Calculated properties

When triclinic ordered B₂Te₀.₅Se₂.₅ (space group P1, triclinic) is calculated with r2SCAN+rVV10, the heat of formation is 0.0 eV/atom.
We ran r2SCAN+U on hexagonal FrFeF₄ (space group P6̄2m, hexagonal) and found that its heat of formation is -2.8 eV/atom.
When tetragonal NaMnTiF₆ (space group P4₂nm, tetragonal) is calculated with r2SCAN, the heat of formation is -3.3 eV/atom.
When orthorhombic rubidium tin trichloride (RbSnCl₃) (space group Pnma, orthorhombic) is calculated with r2SCAN+rVV10, the heat of formation is -1.7 eV/atom.
We ran HSE06 on orthorhombic CsKSe (space group Pnma, orthorhombic) and found that its heat of formation is -1.2 eV/atom.
We ran r2SCAN+rVV10 on Na2FePo2 (space group Ibam) and found that its heat of formation is -0.5 eV/atom.
We ran r2SCAN+rVV10 on alpha-dibasic lead sulfate and found that its heat of formation is -1.5 eV/atom. In experiments on it, the formation enthalpy is -334.4 kcal/mol (298 K).
We ran r2SCAN+U+rVV10 on orthorhombic CoWI₅ (space group Cmme, orthorhombic) and found that its heat of formation is -0.2 eV/atom.
We ran r2SCAN on orthorhombic LaVO₂N (space group P2₁2₁2₁, orthorhombic) and found that its heat of formation is -2.7 eV/atom.
We ran r2SCAN+rVV10 on rhombohedral PbThBr₆ (space group R3̄, rhombohedral) and found that its heat of formation is -1.6 eV/atom.
When tetragonal CsVF₄ (space group P4/mbm, tetragonal) is calculated with r2SCAN+U, the heat of formation is -3.2 eV/atom.
When tetragonal TbNiSb₂ (space group P4/nmm, tetragonal) is calculated with r2SCAN, the heat of formation is -0.8 eV/atom.
When double perovskite Pb₂CoTeO₆ (space group C2/m, monoclinic) is calculated with r2SCAN, the heat of formation is -1.2 eV/atom.
When K3NbO2(O2)2 (space group P-42m) is calculated with r2SCAN, the heat of formation is -1.9 eV/atom.
We ran r2SCAN on monoclinic RbSrPd₄Tl₂ (space group P2/m, monoclinic) and found that its heat of formation is -0.3 eV/atom.
We ran r2SCAN+U on monoclinic La₂CoSnO₆ (space group P2₁/c, monoclinic) and found that its heat of formation is -2.8 eV/atom.
When orthorhombic TiIrGa (space group Pnma, orthorhombic) is calculated with r2SCAN, the heat of formation is -0.8 eV/atom.
When cubic potassium triniobate (KNb₃O₈) (space group Pm3̄m, cubic) is calculated with r2SCAN, the heat of formation is -2.3 eV/atom.
We ran r2SCAN+rVV10 on orthorhombic CrBrCl (space group Pmn2₁, orthorhombic) and found that its heat of formation is -1.2 eV/atom.
We ran r2SCAN on hexagonal vanadium monoxide (VO) (space group P6̄2m, hexagonal) and found that its heat of formation is -2.0 eV/atom. Measurements on VO (Fm-3m) find a formation enthalpy of -100 kcal/mol (298 K).
When Na2OsC2 (space group P-3m1) is calculated with PBE, the heat of formation is 0.7 eV/atom.
We ran r2SCAN+rVV10 on trigonal CdNbBr₆ (space group P312, trigonal) and found that its heat of formation is -1.0 eV/atom.
We ran r2SCAN on SrIr2SnSi (space group P4/nmm) and found that its heat of formation is -0.7 eV/atom.
When orthorhombic TiV₂B₂ (space group Cmmm, orthorhombic) is calculated with r2SCAN, the heat of formation is -0.7 eV/atom.